Within r²SCAN, Cu2ZnHfSe4 (I-42m) is found to have a V/N of 22.9 Å3/atom.
Within GGA-PBEsol, FeSi-type AlPt (-1.6% isotropic strain within the (111) plane) is found to have a V/N of 14.2 Å3/atom.
AcLuSe3 (Cmcm) was studied in OFR2, where its V/N equals 27.1 Å3/atom.
Within rVV10, AlGaMg3Se6 (R3m) (+3% [1-100] uniaxial strain) is found to have a strain energy per atom of 2.956 meV atom⁻¹ and a tension-positive uniaxial stress of 1.246 GPa.
OTi6 (P-31m) (+3.6% [0001] uniaxial strain) was studied in PET-OMat-S (machine-learned potential), where its softest optical mode frequency at q = 0 (negative if unstable) equals 142.5 cm-1.
Al2InP3 (Imm2) was studied in PBE0, where its theoretical minimum direct band gap equals 3.086 eV.
KScS2 (P-3m1) was studied in GGA-PBEsol, where its CBM effective mass equals 0.77 m₀.
Within MACE-MPA-0 (machine-learned potential), In2Sb (P6_3/mmc) is found to have a formation enthalpy of 0.00 eV atom⁻¹.